Crystal & Space group & System & Method & Remark & Result \\
\hline
monoclinic Cu2MgSiTe3S & Cm & - & the Bethe-Salpeter equation for an X-ray absorption spectrum (on r²SCAN's bands) & - & S K-edge XANES first-peak cross section (BSE) 0.13 Mb \\
orthorhombic Zr2Co3Ge4 & Cmce & - & r2SCAN meta-GGA & - & ratio of the two largest principal plasma energies (smaller/larger) 0.76; planar-surface αs 47 %; T_vis (daylight, 10 nm thick film) 27 %; negative of the ratio of the real to the imaginary part of the permittivity at 633 nm 0.00; optical reflectance for 633 nm light 48 %; polarised reflectance contrast ΔR at 633 nm 3 points \\
Ba2Tl3Sn & Cm & - & r2SCAN meta-GGA & - & average volume per atom 35 Å³/atom \\
monoclinic PbLu2Te4 & P2/m & - & HSE06 hybrid DFT & - & calculated minimum vertical gap between the valence and conduction bands 1.81 eV \\
orthorhombic GeO2(011) surface & Fdd2 & - & r2SCAN meta-GGA & perhaps lowered by a distortion & surface energy 0.6 J/m2 \\
tetragonal Zr3SiO8 & I-42m & - & DFT-LDA & - & volumetric mass density 5.74 g cm⁻³; decomposition energy (negative if stable) 33 meV per atom \\
AgCuCdSiTe4 & I-4 & - & r²SCAN+rVV10 & - & volumetric mass density 5.84 g cm⁻³; decomposition energy (negative if stable) 12 meV per atom; E_coh per atom 3.11 eV/atom \\
tetragonal CaCuSF & P4/nmm & temperature: 300, bands: hse06, carriers: electrons, doping: 19 & AMSET (r²SCAN's bands fitted to HSE06's, without spin-orbit coupling) & - & thermoelectric power from AMSET for 10¹⁹ electrons/cm³ at 300 K -159 μV K⁻¹; AMSET-calculated power factor (PF) at 300 K, maximised over electron concentration 4.2 μW/(cm K²); n-type PF_max at 300 K (AMSET, best axis) 4.8 μW/(cm K²); n-type power factor anisotropy at 300 K (AMSET, best-axis peak over worst-axis value at the same doping) 1.6; ZT at optimal n-type doping (T = 300 K, assumed κL) 0.10 \\